At the PET-OMat-S (machine-learned potential) level, tetragonal Y5CuIn4(110) surface in P4/mmm, No. 123 (7.4 Å thick film) shows a surface energy σ of 0.87 J m-2.